DFT results

Calculations on the reaction O-[C4H12NSi]* + AlMe3 → O-AlMe2* + [C4H12NSi]Me (AlMe3 = trimethylaluminium) at a full inhibitor layer of bis(dimethylamino)dimethylsilane (bound by SiMe2(NMe2)2 + H* → SiC4H12N* + C2H7N; 2.1 per nm²), less one molecule per cell, on amorphous SiO2 surface with an OH density of 4.1 nm⁻² (1.45 nm² periodic slab, gas held at 10 Pa) with transition-state theory on ωB97M-V//r2SCAN+rVV10 (remark: not checked against measurements; one patch of a glass that a learned potential made; the reference layer relaxed to a lower form; the slab has a lower form; with estimated vibrations) yield a log10 of the forward rate constant from the adsorbed state (s⁻¹) at 250 °C of -7.2.